Calculated properties

* interstitial O in amorphous In-Ga-O with an In/Ga atomic ratio of 1/2, at the position where it settles into a peroxide moiety at charge 0, one O bridging Ga atoms at 1.90 and 2.05 Å, the other bridging Ga atoms at 1.97 and 2.01 Å: HISS (remark: a learned potential made the glass; not checked against measurements, and a related check on crystals missed; a single hole may be bound too weakly; one site in one model; includes a lasting rearrangement of the glass) effective correlation energy U_eff -1.15 eV
* interstitial O in amorphous InGaZnO4 of low density (5.24 g/cm³), at a site where it rests at charge 0 as a peroxide ion, with O bonded to Zn at 1.96 Å, Zn at 2.10 Å, In at 2.23 Å, and O bonded to Zn at 2.01 Å, In at 2.32 Å: HSE06 (relaxed in HSE06) (remark: a learned potential made the glass; not checked against measurements, and a related check on crystals missed; one site in one model) effective correlation energy U_eff -0.69 eV
* interstitial O near the interface of amorphous SiO2 on amorphous InGaZnO4, 0.4 Å into the amorphous InGaZnO4 from interface 2, bonded to 1 O + 1 Si at charge +1, bonded to 1 Si + 1 Zn at charge -2: HISS (remark: one site in one model; the defect moves or rebonds away from this site; not converged with the cell's size; the same calculation in HSE06 missed its lab check) effective Hubbard correlation energy U of the defect at charge -1 -0.72 eV
* N_O defect in a-In-Ga-Zn-O with a cation ratio of In:Ga:Zn = 2:1:3, O site, original bond lengths 1.89 Å (Zn), 2.05 Å (In), 2.12 Å (In): DD-PBE0 (remark: a learned potential made the glass; not checked against measurements, and a related check on crystals missed; a single hole may be bound too weakly; one site in one model) effective correlation energy U_eff 0.51 eV
* interstitial O in amorphous In-Ga-O with an In/Ga atomic ratio of 3/1, local structure when q = 0: peroxide unit, O–Ga/O–In = 1.96/2.20 Å for one O and 1.88/2.56 Å for the other: DD-PBE0 (remark: a learned potential made the glass; not checked against measurements, and a related check on crystals missed; a single hole may be bound too weakly; one site in one model) effective correlation energy U_eff -0.80 eV
* interstitial O near the interface of amorphous HfO2 on amorphous In3GaZn2O8, 5.8 Å into the amorphous In3GaZn2O8 from interface 2, bonded to 1 O at charge +2, bonded to 1 Ga + 2 In + 1 Zn at charge -2: HSE06 (remark: one site in one model; the defect moves or rebonds away from this site; not converged with the cell's size; this method missed its lab check) effective Hubbard correlation energy U of the defect at charge 0 1.17 eV, effective Hubbard correlation energy U of the defect at charge -1 -0.50 eV
* O interstitial in amorphous In-Ga-Zn-O (In:Ga:Zn = 3:2:1), at a site where it rests at charge 0 as a peroxide ion, with O bonded to Ga at 1.97 Å, Ga at 2.02 Å, Zn at 2.15 Å, and O bonded to In at 2.18 Å, Zn at 2.24 Å: HISS (remark: a learned potential made the glass; not checked against measurements, and a related check on crystals missed; a single hole may be bound too weakly; one site in one model) effective correlation energy U_eff -1.29 eV
* peroxide defect (q = +2) formed by hole self-trapping in amorphous In-Zn oxide with In:Zn = 5:1, on atoms within a few Å of an O site at the top of the valence band, originally bonded to Zn at 1.97 Å, Zn at 1.98 Å, In at 2.18 Å, Zn at 2.19 Å, In at 2.61 Å: HISS (remark: a learned potential made the glass; not checked against measurements, and a related check on crystals missed; a single hole may be bound too weakly; one site in one model) effective correlation energy U_eff -1.40 eV
* interstitial O in amorphous Ga-Zn-O with an Ga/Zn atomic ratio of 2/1, at a site where it rests at charge 0 as a peroxide ion, with O bonded to Ga at 1.89 Å, Zn at 2.10 Å, and O bonded to Ga at 1.95 Å, Zn at 2.16 Å, Zn at 2.22 Å: HISS (remark: a learned potential made the glass; not checked against measurements, and a related check on crystals missed; a single hole may be bound too weakly; one site in one model; includes a lasting rearrangement of the glass) effective correlation energy U_eff -0.74 eV
* O-O dimer formed by self-trapped holes (peroxide, defect charge +2) in an amorphous oxide with cation ratio In:Ga:Zn = 2:1:1, localized within a few Å of a VBM O site, initially with d(O–Zn) = 1.98 Å and d(O–In) = 2.15, 2.17, 2.32 Å: HSE06 (relaxed in HSE06) (remark: a learned potential made the glass; not checked against measurements, and a related check on crystals missed; one site in one model; a lower form of another sort isn't counted) effective correlation energy U_eff -1.22 eV
* interstitially incorporated H close to where the HfO2/SiO2 stack meets a strained Si0.75Ge0.25(001) layer pseudomorphic to Si, in Si0.75Ge0.25, 0.4 Å from the lower Si0.75Ge0.25(001)/SiO2 interface (no. 4), bonded to 2 Si for q = +1 and 1 Si for q = -1: r2SCAN (remark: one site in one model; its depth differs with its charge; the same calculation in HSE06 missed its lab check) effective Hubbard correlation energy U of the defect at charge 0 -1.50 eV
* interstitial H near the interface of Al2O3 on 4H-SiC(0001), 2.5 Å into the 4H-SiC from interface 1, the Si face, (0001), of 4H-SiC against Al2O3, bonded to 1 C + 1 Si at charge +1, bonded to 3 Si at charge -1: HISS (remark: one site in one model; its depth differs with its charge; the same calculation in HSE06 missed its lab check) effective Hubbard correlation energy U of the defect at charge 0 -1.64 eV
* H interstitial near the Si3N4–Si(001) interface, 1.0 Å on the Si side of interface 1, coordinated by 1 N at charge +1 and by 1 Si at charge -1: TASK (remark: one site in one model; the same calculation in HSE06 missed its lab check) effective Hubbard correlation energy U of the defect at charge 0 -0.51 eV
* interstitial O in amorphous In-Ga-O with an In/Ga atomic ratio of 2/1, at a site where it rests at charge 0 as a peroxide ion, with O bonded to In at 2.18 Å, In at 2.23 Å, In at 2.26 Å, and O bonded to In at 2.17 Å, In at 2.43 Å, In at 2.56 Å: HISS (remark: a learned potential made the glass; not checked against measurements, and a related check on crystals missed; a single hole may be bound too weakly; one site in one model) effective correlation energy U_eff -1.12 eV
* self-trapped holes (a peroxide at charge +2) in amorphous In-Ga-Zn oxide (In:Ga:Zn = 1:1:2), on atoms within a few Å of an O site at the top of the valence band, originally bonded to Zn at 1.83 Å, Zn at 1.91 Å, Zn at 1.92 Å: r2SCAN (remark: a learned potential made the glass; not checked against measurements, and a related check on crystals missed; a single hole may be bound too weakly; one site in one model; the holes would rather be in the valence band) effective correlation energy U_eff 0.36 eV
* H interstitial near the SiO2/GaN(1-100) interface, 5.7 Å into the GaN from interface 1, bonded to 1 Ga + 1 N at charge +1, bonded to 3 Ga at charge -1: TASK (remark: one site in one model; the H stays a proton, with its electrons on the stack's own atoms; the same calculation in HSE06 missed its lab check) effective Hubbard correlation energy U of the defect at charge 0 -1.39 eV